Simulation summary

Formula, Symmetry, Theory, Result
potassium gadolinium fluoride (K2GdF5), Pnma, r2SCAN, average K Bader charge 0.89 e; average Gd Bader charge 2.32 e; average F Bader charge -0.82 e
bismuth gold oxide (Bi3AuO6), P2/m, r2SCAN, DOS effective mass m_d* of the conduction band 1.5 m_e; N_c at 300 K 4.4e+19 cm^-3; splitting between the lowest and second-lowest conduction bands 1.58 eV; hole effective mass m_h* 2.0 m_e; DOS effective mass m*_DOS (holes) 5.4 m_e; effective DOS N_v (T = 300 K) 3.1e+20 cm^-3
La3Pt3Al8, C2/m, r2SCAN, average La Bader charge 1.32 e; average Pt Bader charge -3.32 e; average Al Bader charge 0.75 e
Cs2SnBrCl3, I4mm, r2SCAN+rVV10, electron effective mass in the ab plane 0.24 m_e; conduction-band effective mass along c 4.2 m_e